reaction Cu(P(CH3)3)(Cp)* → Cu(Cp)* + P(CH3)3* on Al-terminated θ-CuAl2(001) precovered with 6.0 C2H5 per nm², 1.83 nm² cell | rev-vdW-DF2 (remark: this method missed its lab check on clean surfaces' barriers; the surface itself rearranges; the layer rearranges into a higher form than its reference, and a lower one may exist; the search may have missed a lower arrangement of the layer; getting through the layer probably has a higher barrier; it binds differently on the clean surface) | ΔΔE_TS (covered − clean, each vs. gas phase): 2.68 eV
reaction Mo((CH3)3CN)2(N(CH3)2)2* → Mo((CH3)3CN)2(N(CH3)2)* + N(CH3)2* on Si-terminated tetragonal MoSi2(112) precovered with 2.4 N(CH3)2 per nm², 1.65 nm² cell | rev-vdW-DF2 (remark: this method missed its lab check on clean surfaces' barriers; the surface itself rearranges; the layer rearranges into a higher form than its reference, and a lower one may exist; the clean surface was searched harder than the layer; it binds differently on the clean surface) | ΔΔE_TS (covered − clean, each vs. gas phase): 1.51 eV
the reaction Ti(N(CH3)2)4* → Ti(N(CH3)2)3* + N(CH3)2* on Si-terminated C54-TiSi2(111) precovered with 5.5 I per nm², 1.82 nm² cell | r2SCAN+rVV10//rev-vdW-DF2 (remark: the same calculation in rev-vdW-DF2 missed its lab check on clean surfaces' barriers; the barrier may be too high, as the path starts above the reactants' lowest state; the layer rearranges into a higher form than its reference, and a lower one may exist; the clean surface was searched harder than the layer; it binds differently on the clean surface) | ΔΔE_TS (covered − clean, each vs. gas phase): 1.10 eV
the reaction Ru(Me-amd)2(CO)2* → Ru(Me-amd)2(CO)* + CO* on Ru(0001) precovered with 5.7 CO per nm², 1.59 nm² cell, Me-amd: N,N'-dimethylacetamidinate | rev-vdW-DF2 (remark: this method missed its lab check on clean surfaces' barriers; the clean surface was searched harder than the layer) | ΔΔE_TS (covered − clean, each vs. gas phase): 0.27 eV
reaction Ir(EtCp)(cod)* → Ir(cyclo[CCH2CH2CHCHCH2CH2CH])(EtCp)* + H* on Ir(211) precovered with 7.7 NH per nm², 1.82 nm² cell, cod: 1,5-cyclooctadiene | r2SCAN+rVV10//rev-vdW-DF2 (remark: the same calculation in rev-vdW-DF2 missed its lab check on clean surfaces' barriers; the clean surface was searched harder than the layer; it binds differently on the clean surface) | ΔΔE_TS (covered − clean, each vs. gas phase): 4.40 eV
the reaction HCOOH* → CHOH* + O* on Rh(111) precovered with 1.3 (Cp) per nm², 1.57 nm² cell | rev-vdW-DF2 (remark: this method missed its lab check on clean surfaces' barriers; the clean surface's cell may differ in width) | ΔΔE_TS (covered − clean, each vs. gas phase): -0.05 eV
reaction Al(CH3)3* → Al(CH3)2* + CH3* on Al/Ir-terminated IrAl(110) precovered with 7.8 Cl per nm², 1.02 nm² cell | RPBE//rev-vdW-DF2 (remark: the layer rearranges into a higher form than its reference, and a lower one may exist; the clean surface was searched harder than the layer; only an estimate, as no saddle converged; it binds differently on the clean surface; the clean surface's value is doubtful) | ΔΔE_TS (covered − clean, each vs. gas phase): 1.39 eV
the reaction Si2H6* → 2 SiH3* on Co/Si-terminated CoSi(100) precovered with 1.9 (Cp) per nm², 1.56 nm² cell | optB88-vdW//rev-vdW-DF2 (remark: the same calculation in rev-vdW-DF2 missed its lab check on clean surfaces' barriers; the clean surface's value is doubtful; the clean surface's cell may differ in width) | ΔΔE_TS (covered − clean, each vs. gas phase): -0.03 eV
the reaction Si2H6* → SiH3SiH2* + H* on Ni/Si-terminated NiSi(111) precovered with 1.7 CH2CHCH2 per nm², 1.16 nm² cell | optB88-vdW//rev-vdW-DF2 (remark: the same calculation in rev-vdW-DF2 missed its lab check on clean surfaces' barriers; it binds differently on the clean surface; the clean surface's value is doubtful) | ΔΔE_TS (covered − clean, each vs. gas phase): 0.02 eV
CH3CH2OH(ads) → CH3CH2O(ads) + H(ads) on Mo(110) at a C6H6 precoverage of 1.7 nm⁻², 1.75 nm² cell | rev-vdW-DF2 (remark: this method missed its lab check on clean surfaces' barriers; the clean surface's cell may differ in width) | ΔΔE_TS (covered − clean, each vs. gas phase): 0.05 eV
reaction Si3H8* → SiH3SiH2* + SiH3* on Si-terminated CoSi2(111) precovered with 0.7 iPr-dad per nm², 1.49 nm² cell, iPr-dad: 1,4-diisopropyl-1,4-diazabutadiene | optB88-vdW//rev-vdW-DF2 (remark: the same calculation in rev-vdW-DF2 missed its lab check on clean surfaces' barriers; the clean surface's cell may differ in width) | ΔΔE_TS (covered − clean, each vs. gas phase): -0.14 eV
reaction H2* + Cl* → HCl* + H* on Al-terminated RuAl(100) precovered with 5.6 Cl per nm², 1.07 nm² cell | RPBE//rev-vdW-DF2 (remark: the search may have missed a lower arrangement of the layer; it binds differently on the clean surface; the clean surface's value is doubtful) | ΔΔE_TS (covered − clean, each vs. gas phase): 0.39 eV
SiHCl3* → SiCl3* + H* (MnP-type RhSi(011), b < a < c, Si-terminated, precovered with 12.6 Si nm⁻²), 1.58 nm² cell | rev-vdW-DF2 (remark: this method missed its lab check on clean surfaces' barriers; the search may have missed a lower arrangement of the layer; it binds differently on the clean surface) | ΔΔE_TS (covered − clean, each vs. gas phase): 0.37 eV
reaction SiH2I2* → SiHI2* + H* on Ru/Si-terminated CsCl-type RuSi(110) precovered with 14.4 Si per nm², 0.97 nm² cell | optB88-vdW//rev-vdW-DF2 (remark: the same calculation in rev-vdW-DF2 missed its lab check on clean surfaces' barriers; the surface itself rearranges; it binds differently on the clean surface; the clean surface's value is doubtful) | ΔΔE_TS (covered − clean, each vs. gas phase): 1.35 eV
surface reaction AlH(CH3)2(ads) → Al(CH3)2(ads) + H(ads) on Al/Rh-terminated RhAl(110) initially covered with CH2CHCH2 at 3.0 per nm², 1.01 nm² cell | r2SCAN+rVV10//rev-vdW-DF2 (remark: the same calculation in rev-vdW-DF2 missed its lab check on clean surfaces' barriers; the clean surface's value is doubtful) | ΔΔE_TS (covered − clean, each vs. gas phase): 0.07 eV